First-principles data

Q: What does DFT-r2SCAN give for Y₂AuP₂O [C2/m]?
A: The a is 14.86 Å, the lattice constant b is 4.116 Å, the cell length c is 9.521 Å, the ρ is 6.704 g/cm^3, the average nearest-neighbour interatomic distance is 2.295 Å and the β angle of the conventional unit cell is 129.6 °.

Task: estimate the rVV10 result for a Ti-for-Al substitution (site 9 of 9) in ordered In₀.₁Al₀.₉Sb [P1] (1 in 18).
Answer: total spin moment m_s of the cell 1 μB and maximum spin magnetic moment on a single atom 0.823 μB

Task: estimate the r2SCAN+SOC result for an As-for-Si substitution (site 1 of 3) in NbTi₅Si₆ (niobium titanium silicide) [Immm] (1 in 12).
Answer: DOS within ~0.4 eV of E_F 0.547 states/eV per atom

Q: What does HSE06+D3 give for AsNF₂ [Cmc2₁]?
A: The compression modulus is 15 GPa.